In3AlAs4 (space group P-43m), interstitial Ru, an ordered alloy by DD-RSH-CAM => nearest-neighbour Ru–Al distance, charge state +2 2.58 Å, nearest-neighbour Ru–Al distance, charge state +1 2.52 Å, nearest-neighbour Ru–Al distance, charge state 0 2.45 Å
CuAu-ordered Ga<sub>0.5</sub>Al<sub>0.5</sub>As (space group No. 115), Ru in an interstitial position (Ru<sub>i</sub>), ordered alloy by HSE06 => nearest-neighbour Ru–Al distance, charge state +2 2.60 Å, nearest-neighbour Ru–Ga distance, charge state +1 2.57 Å